Simulation summary

PBEsol predicts that Si: the Si(001) surface with 1 Al, 2 O and 1 H added, structure ee5fcd has an energy relative to the initial configuration of -1.15 eV.